DFT results

Ga7P6As [R3m, No. 160] by PET-MAD-S 1.6 (machine-learned potential) → modulus of rigidity (Hill average) 47.68 GPa, VRH-averaged elastic modulus E 118.2 GPa, elastic constant C11 148.2 GPa, elastic constant C12 44.16 GPa, elastic constant C13 34.59 GPa, elastic constant C33 158.4 GPa
CaAl3Ge [Cm, No. 8] by r2SCAN meta-GGA → mean atomic volume 20.4 A^3/atom
TaNiTi2 [P4/mmm, No. 123] by PET-OMat-S (machine-learned potential) → modulus of rigidity (Hill average) 51.02 GPa, VRH-averaged elastic modulus E 137.5 GPa, elastic constant C11 223.8 GPa, elastic constant C12 98.79 GPa, elastic constant C13 132.6 GPa, elastic constant C33 177.8 GPa
InAl3As3N [Pm, No. 6] by DFT (PBEsol) → enthalpy of formation -0.35 eV/atom
HgIn4P4Se [R3m, No. 160] by HSE06 hybrid DFT → enthalpy of formation -0.34 eV/atom
In3GaAsPSb2 [Cm, No. 8], -1.5% biaxial strain in the (001) plane by BEEF-vdW (remark: without LO-TO splitting) → top zone-centre optical mode 319 1/cm
Hf2ZrTi3N6 [C2/m, No. 12], at 9 GPa by r2SCAN meta-GGA → calculated Eg 0.00 eV
Bi4Se3O4 [Amm2, No. 38] by DFT (PBEsol) (remark: doubtful) → relative permittivity εr (electronic contribution, averaged over directions) 13.98, direction-averaged n(0) 3.738
Ga2AlIn2N5 [R3m, No. 160] by PET-OMat-S (machine-learned potential) → mean atomic volume 13.2 A^3/atom
NaLi3Te2 [P-4m2, No. 115] by HSE06 hybrid DFT (remark: doubtful: it includes the strain energy of another functional's geometry) → enthalpy of formation -1.11 eV/atom
La3AlO [Pm-3m, No. 221] by PBEsol+D3(BJ) → density of states within about 0.2 eV of the Fermi energy 0.611 states/eV per atom
GaAlN2 [P2/m, No. 10] by r²SCAN-L → mean atomic volume 8.9 A^3/atom